Calculations on Al₃In₃Lu₂ (Pmm2, No. 25) with LDA (remark: doubtful) yield a density of states within about 0.2 eV of the Fermi level of 0.380 states/eV per atom.

With LAK, we obtain for Zn₂SrN₂ (P2/m, No. 10) a density of states within about 0.2 eV of the Fermi level of 0.154 states/eV per atom.

Calculations on PbSi4C4Sn (P3m1) (+2.4% biaxial strain in the (0001) plane) with LDA yield a density of states within about 0.2 eV of the Fermi level of 0.183 states/eV per atom, an energy relative to the unstrained cell of 18.36 meV/atom and a mean in-plane stress, positive in tension of 8.184 GPa.

With r²SCAN, we obtain for CuNb (Pm-3m) (remark: doubtful) a density of states within about 0.2 eV of the Fermi level of 0.547 states/eV per atom.

With PBEsol, we obtain for MoHfN₂ (P-3m1, No. 164) a density of states within about 0.2 eV of the Fermi level of 0.264 states/eV per atom and a mean Fermi velocity of 3.949 10⁵ m/s.

With PBE+D3(BJ), we obtain for fcc copper a density of states within about 0.2 eV of the Fermi level of 0.294 states/eV per atom and a mean Fermi velocity of 11.04 10⁵ m/s.

With PBEsol, we obtain for NbTiCa₂O₆ (P4/mmm, No. 123) (on the lattice of Pb2TiNbO6) a density of states within about 0.2 eV of the Fermi level of 0.210 states/eV per atom.

With PBE, we obtain for In₄P₃As (R-3m, No. 166) a density of states within about 0.2 eV of the Fermi level of 0.491 states/eV per atom.

With PBE, we obtain for hexagonal vanadium disilicide (-4.5% uniaxial strain along [11-20], other dimensions held) a density of states within about 0.2 eV of the Fermi level of 0.579 states/eV per atom, an energy relative to the unstrained cell of 33.46 meV/atom and a uniaxial stress, positive in tension of -19.73 GPa.

Calculations on Tl3Mg (P63/mmc) (+3% uniaxial strain along [11-20]) with WC yield a density of states within about 0.2 eV of the Fermi level of 0.448 states/eV per atom.

Calculations on VNbN₂ (P3m1, No. 156) (+2% uniaxial strain along [1-100]) with vdW-DF-cx (remark: doubtful: the average over energy may be far from the value at the Fermi level itself, and can even change the other way) yield a density of states within about 0.2 eV of the Fermi level of 0.560 states/eV per atom.

Calculations on Bi₄SbO₄Br (C2/m, No. 12) with PBE+D3(BJ) yield a density of states within about 0.2 eV of the Fermi level of 0.079 states/eV per atom.